Simulation summary

Task: estimate the r2SCAN result for Al3Sc (space group Pm-3m) (L12 structure, in compression along [100], other stresses relaxed).
Answer: lowest normal-mode frequency of a small supercell at 11% compression strain (center-of-mass translations omitted, negative for an unstable mode) 2.44 THz

Q: What does r2SCAN give for an O substitutional on N adjacent to a C substitutional on N (O_N–C_N) in 2H-aluminium nitride (charge 0, Cs symmetry, atom: the defect's O, with 4 Al as neighbours)?
A: The single-atom spring constant k_max along the stiffest direction with all other atoms clamped is 13.9 eV/Å², the intermediate principal value of the onsite force-constant tensor Φii (all other atoms clamped) is 13.6 eV/Å² and the self-force constant along the softest principal axis with the rest of the lattice frozen is 11.1 eV/Å².

Task: estimate the r²SCAN+rVV10 result for the ligand transfer F* + Al(C2H5)3 → C2H5* + AlF(C2H5)2, which hands C2H5 to a top Ga atom (originally bonded to 3 F and 2 O) on fluorinated β-Ga2O3 (010) surface with an F coverage of 11.6 nm⁻² (1.37 nm² supercell) (remark: this method missed its lab check on barriers; a more strongly bound state lies off this path; the saddle may be that of another motion; the surface is metastable, as it has a lower form).
Answer: effective barrier including desorption, defined as the largest rise from any state to a later state 1.95 eV

Q: What does r2SCAN give for an O atom (bonded to 1 In, 1 Ga and 2 Zn; 3.02 Å from the defect) at an O vacancy with one H 2.2 Å away (charge -1; as H on metal; the missing O was bonded to 2 In and 1 Ga; the metals nearest to the vacant site are In at 1.4 Å, In at 1.9 Å, Ga at 2.9 Å, Zn at 3.0 Å and Ga at 3.1 Å) in low-density a-InGaZnO4 model with ρ = 5.53 g·cm⁻³ (remark: such values missed their lab check; a learned potential made the glass; it may ionize in a larger cell; metals trap two of the electrons, and in HSE06 such forms are almost never as stable as charge +1)?
A: The ¹⁷O C_Q is -3.45 MHz and the η (EFG) is 0.89.

Q: What does PBE0-D3(BJ)/SMD//B3LYP-D4 give for the wet-etch step in which aqueous HF2⁻ breaks the Ta-O bond of the Ta2O5 cluster model TaO(OH)2-OTaO(OH)2 (1 M etchant, no further explicit water, pathway beginning with the metal binding the incoming group) (remark: this method missed its lab check; in ωB97M-V/SMD it lies below a neighboring minimum, so is no barrier from that side; includes the metal's uptake of water; the metal may hold too few waters; with so few waters the separated reactants lie too high, so the etchant seems too reactive; forms with a further bridge, which can be much lower, were left out)?
A: The Gibbs energy change from the separated reactants to transition state 2 (formation of the Ta–F bond accompanied by hydrogen transfer) at 25 °C is -40.3 kJ/mol.

Q: What does r²SCAN+rVV10//rev-vdW-DF2 give for NiCl adsorbed on Si-terminated NiSi2(111) precovered with 3.5 N(CH3)2 per nm² (1.15 nm² cell) (remark: the same calculation in rev-vdW-DF2 missed its lab check on clean surfaces)?
A: The E_form (ref. Ni(s), HCl(g), H2(g)) is -1.31 eV and the adsorption energy difference from the bare surface (positive if weaker) is 0.10 eV.

Task: estimate the r²SCAN+rVV10 result for the band of the symmetric Si-C stretch of CH3 bonded to Si (mixed with the symmetric Si-O stretch of O bonded to two Si; one mode per cell) at the reacting site before the step O-SiMe3* + SiH2(NEt2)2 → O-SiH2(NEt2)* + SiMe3(NEt2) (earlier: SiMe3(NMe2) binds at O-H and loses NMe2 as HNMe2) on hydroxylated α-cristobalite SiO2(101) (single silanols, 4.9 OH/nm²) (1.6 nm² surface cell) (remark: not checked against measurements; less sure, as it couples to atoms that were held).
Answer: surface-normal component of the infrared intensity per cell 6.4 km/mol

Q: What does r²SCAN with semicore states give for an O atom (bonded to 4 In at 2.17 to 2.27 Å) in amorphous In-Ga-Zn oxide (In:Ga:Zn = 3:1:1) (defect-free, quenched sample 6) (remark: such values missed their lab check; a learned potential made the glass)?
A: The ¹⁷O C_Q is -2.29 MHz.

Q: What does r²SCAN ΔSCF give for an O atom (of a hydroxyl; neighbours Ga at 1.87 Å (which has 4 O), In at 2.19 Å (5 O); H at 0.999 Å; 1.0 Å from the defect) at interstitial H (charge +1; as a hydroxyl; nearest metals Ga at 2.4 Å, In at 2.6 Å, Ga at 2.7 Å, Ga at 2.9 Å and Ga at 3.0 Å) in indium gallium oxide (amorphous, 1 In per 5 Ga) (remark: a learned potential made the glass; without the cell's charged background, about 0.2 eV higher per unit of positive charge)?
A: The O 1s XPS binding energy shift vs. the mean over O atoms in the defect-free film is 1.25 eV.

Q: What does r²SCAN+rVV10 give for the reaction HF(g) → HF(surface, split or whole) on α-Al2O3(1-102) (initially bare) at a coverage of 0.8 HF/nm² (1.22 nm² supercell) (remark: not checked against measurements)?
A: The mean reaction energy between zero coverage and this coverage is -2.25 eV.

Task: estimate the HSE06-D3(BJ)//r²SCAN+rVV10 result for the etch step (*Si)Si(OH)3 + H2O(g) + NH3(g) → *SiH + NH3(g) + Si(OH)4(g) (H2O breaking the last Si-Si back bond, with NH3 as the proton's relay; once the site has reacted with 2 H2O) on H-covered Si(110) with one adatom bound to each topmost Si (cell area 1.25 nm²) (remark: its k-points omit Γ, so the gap may be too wide; may include the relief of strain in an etched pit).
Answer: calculated Eg (thin slab with surface states, after the step, any gaseous product desorbed) 2.55 eV, E_HOMO − E_vac of the slab (after the step, any gaseous product desorbed) -5.59 eV and lowest unoccupied energy level of the slab relative to vacuum after the reaction step and removal of any gaseous product -3.03 eV

Q: What does r2SCAN give for an O atom (bonded to 2 In, 1 Ga and 1 Zn; to 2 In and 1 Zn without the defect; 2.61 Å from the defect) at interstitial H (charge -1; as H on metal; nearest metals Zn at 1.7 Å, In at 1.8 Å, Ga at 2.8 Å, In at 3.3 Å and In at 3.4 Å) in non-crystalline In–Ga–Zn oxide with [In]:[Ga]:[Zn] = 4:1:1 (remark: such values missed their lab check; a learned potential made the glass; usually not the lowest form at this charge)?
A: The ¹⁷O C_Q is 1.13 MHz and the η (EFG) is 0.78.